Within DD-PBE0, interstitial H in amorphous In-Zn oxide (In:Zn = 1:1) (remark: a learned potential made the glass; not checked against measurements; some of its traps are shallow in r2SCAN, and may ionise in a larger cell) is found to have a std. dev. across sites of the relative energy of OH with two neighboring trapped electrons vs. the hydride (charge -1) of 0.54 eV.
Within transition-state theory on optB88-vdW//r2SCAN+rVV10, the reaction PhCOOH → C7H5O2* + H* (by O-H scission; PhCOOH = benzoic acid) on bare Cu(111) (0.88 nm² cell, gas at 10 Pa) (remark: r2SCAN+rVV10 missed its lab check on sticking probabilities) is found to have an Ea(from adsorbed state, 250 °C) in the Arrhenius rate law of 0.65 eV, a log10 of the surface reaction rate constant relative to the adsorbed state, k in s⁻¹, T = 250 °C of 6.4, a log10 of the reverse rate constant in s⁻¹ at 250 °C of 5.2 and a log10 of the reaction probability per surface collision at 250 °C of -3.5.
2H-WS2 (P63/mmc) with a substitutional Nb_W density of 7.7×10²⁰ cm⁻³ (4.17% of the W sublattice) (layered crystal in bulk form, neutral dopant superlattice, r2SCAN+rVV10 cell parameters of the undoped host, SOC excluded) was studied in LAK on r2SCAN+rVV10 geometries (remark: not checked against measurements), where its energy of the conduction valley at 0.25 of the way from K to H relative to the band edge (undoped host) equals 0.163 eV and its change on doping in the energy of the conduction valley at 0.25 of the way from K to H relative to the band edge equals 0.030 eV.
Within r2SCAN+rVV10, a substrate-free HfO2 film 6 cation layers thick, cut parallel to the (100) plane of the non-polar Pbcn crystal (orientation given for a 4.9 × 5.7 × 5.2 Å bulk cell, each surface carrying 2 adsorbed H2O per 30 Å²) (remark: not checked against measurements) is found to have an ECoN in cation layer 1 from the surface (mean of both sides) of 5.8, an ECoN in cation layer 2 from the surface (mean of both sides) of 5.9 and an ECoN in cation layer 3 from the surface (mean of both sides) of 5.9.
oxygen vacancy near the a-Al2O3/a-InGaZnO4 interface (1.6 Å into the amorphous InGaZnO4 from interface 2, total charge +2, reaction: H in the O vacancy + H on a nearby anion → the vacancy + H2) was studied in r2SCAN meta-GGA (remark: one path at one site in one model; an end point may not be fully relaxed; the reactants have a lower arrangement; the products have a lower arrangement; not checked against measurements), where its reaction energy, ΔE equals 1.04 eV.
the gas-phase dissociative ionization e⁻ + Fe(C2Me2)(CO)3 → Fe(CO)3 + MeC≡CMe⁺ + 2 e⁻ (C2Me2: 2-butyne) was studied in B2GP-PLYP-D3(BJ)//ωB97X-D3(BJ) (remark: not checked against measurements; the double hybrid and the other functionals disagree; spin-contaminated), where its thermochemical onset at 0 K equals 12.27 eV.
cleavage of iodine from surface-bound SiFI3, with SiFI2 and I both staying adsorbed, on TaSi2(10-12) terminated by silicon was studied in harmonic transition-state theory on rev-vdW-DF2 (remark: this method missed its lab check on barriers; the surface itself rearranges), where its lg(k_rev/s⁻¹) at 300 °C, site-normalised, unit coverages equals -3.0.
An O atom (of a hydroxyl; neighbours Ga at 2.01 Å (which has 5 O), Ga at 2.12 Å (6 O), In at 2.26 Å (5 O); H at 0.989 Å; 0.99 Å from the defect) at interstitial H (charge +1; as a hydroxyl; nearest metals Ga at 2.4 Å, Ga at 2.5 Å, Ga at 2.6 Å, Ga at 2.6 Å and In at 2.7 Å) in non-crystalline In–Ga–Zn oxide with [In]:[Ga]:[Zn] = 1:4:1 was studied in r2SCAN ΔSCF (remark: a learned potential made the glass; without the cell's charged background, about 0.2 eV higher per unit of positive charge), where its core-electron binding energy shift ΔCEBE of O 1s from the O mean in the defect-free film equals 1.51 eV.
Within PBE0-D3(BJ)/SMD//B3LYP-D4, the wet chemical oxidation of the Si-Si bond of SiF3-SiH3 (Si cluster model) with aqueous H2O2 (explicit solvation by 3 extra waters, 1 molar etchant, oxidation in more than one elementary step) (remark: this method missed its lab check; in ωB97M-V/SMD it lies below a neighboring minimum, so is no barrier from that side) is found to have a Gibbs free energy of the second transition state (H transfer) relative to the separated reactants at 25 °C of 28.1 kJ mol⁻¹.
the gas-phase protolysis NbI5 + HCOOH → Nb(HCOO)I4 + HI was studied in ωB97M-V//ωB97X-D3(BJ) (remark: this method missed its lab check on activation energies), where its Δ‡H at 298 K (singlet PES, referenced to separated reactants) equals -13.8 kJ mol⁻¹.
Hf_{Si} in titanium disilicide (Fddd) (rich limits from the elemental reference phases or the onset of spontaneous vacancy formation, neglecting secondary compound phases) was studied in RPBE on r2SCAN geometries (remark: not checked against measurements), where its dissolution energy of Hf from bulk Hf (Ti-rich) equals 0.56 eV and its dissolution energy of Hf from bulk Hf (Si-rich) equals 1.34 eV.
Within r2SCAN+rVV10 with PBEsol's Born charges and ε∞, perovskite CaTiO3 with 1 Ca replaced by La and 1 Ti by Ga in a supercell of 8 formula units (one special quasirandom structure, stress-free geometry, space group P1, pseudocubic a ≤ b ≤ c, mechanically clamped single domain at 0 K) (remark: this method missed its lab check; the cell is polar, so this may be a frozen ferroelectric's response; r2SCAN+rVV10 overestimates undoped CaTiO3's permittivity) is found to have a dielectric constant along b between fields of ±1 MV/cm of 126, a polarisation response to a 1 MV/cm field along b, in the less polarisable sense of 9.87 μC/cm², an ESD at 1 MV/cm along b (stiffer bias polarity) of 4.14 J/cm³, a field-induced polarization at 1 MV/cm along b in the softer sense of 12.30 μC/cm² and a charged energy density for a b-axis field of 1 MV/cm with the dielectrically softer polarity of 4.62 J/cm³.
The reaction CH3* + H* → CH4(g) (recombinative desorption) at two bonded surface atoms (Ga-CH3 and P-H) on otherwise uncovered (110) surface of In0.5Ga0.5P (surface cell area 1.36 nm²) was studied in ωB97M-V//r2SCAN+rVV10 (remark: r2SCAN+rVV10 missed its lab check on barriers; a higher saddle may lie on the way; one random arrangement of the alloy), where its Ea equals 2.02 eV and its ΔE‡_rev (adsorbed products) equals 2.11 eV.
*Ru(C2H5)Cl(CO)3 → *Ru(C2H4)Cl(CO)3 + *H over Ru(0001) was studied in rev-vdW-DF2 (remark: this method puts whole depositions too far uphill; a ligand is bound by another atom than usual), where its energy change of the surface reaction, each species adsorbed on its own equals -0.64 eV.
Iodine trapped by the copper vacancy in copper dialuminide (I4/mcm) (I with 3 Cu and 10 Al neighbors, one Al leaving its site to form the antisite Al_Cu, incl. vacancy formation, μ_I from I2(g), μ_Cu from pure Cu) was studied in RPBE on rescaled r2SCAN geometries (remark: not checked against measurements), where its E_sol (no ZPE) equals 3.15 eV and its ZPE-corrected solution energy (ZPE from r2SCAN) equals 3.16 eV.
scission of surface-bound CNH into surface-bound NH and a carbon adatom on Ni(111) was studied in r2SCAN+rVV10//rev-vdW-DF2 (remark: the same calculation in rev-vdW-DF2 missed its lab check), where its transition-state energy relative to the adsorbed reactant equals 1.50 eV.